Calculated properties

ferroelectric LiTaO3 in R3c, interstitial Fe / hybrid DFT (HSE06) (remark: the guest may have taken a host atom's site) / nearest-neighbor Fe-O distance (charge state +5): 1.83 Å / nearest-neighbor Fe-O distance (charge state +3): 1.95 Å / nearest-neighbor Fe-O distance (charge state +2): 2.06 Å / nearest-neighbor Fe-O distance (charge state +1): 2.07 Å
HfSiO4 in I41/amd, interstitial Fe / DFT (r2SCAN) (remark: this charge state isn't settled) / nearest-neighbor Fe-O distance (charge state +4): 1.70 Å / nearest-neighbor Fe-O distance (charge state +3): 1.91 Å
Aurivillius-phase strontium bismuth tantalate in Cmc21, No. 36, Fe dopant on a Ta site (FeTa) / hybrid DFT (HSE06) / nearest-neighbor Fe-O distance (charge state +2): 1.77 Å / off-centre displacement of the Fe atom at charge +2: 0.39 Å / nearest-neighbor Fe-O distance (charge state -1): 1.73 Å / off-centre displacement of the Fe atom at charge -1: 0.08 Å / nearest-neighbor Fe-O distance (charge state -2): 1.90 Å / off-centre displacement of the Fe atom at charge -2: 0.06 Å
ferroelectric lithium niobate, Fe dopant on a Nb site (FeNb) / DD-RSH-CAM (remark: this charge state isn't settled) / nearest-neighbor Fe-O distance (charge state -2): 1.94 Å / off-centre displacement of the Fe atom at charge -2: 0.03 Å / nearest-neighbor Fe-O distance (charge state -3): 2.03 Å / off-centre displacement of the Fe atom at charge -3: 0.09 Å / nearest-neighbor Fe-O distance (charge state -5): 2.01 Å / off-centre displacement of the Fe atom at charge -5: 0.09 Å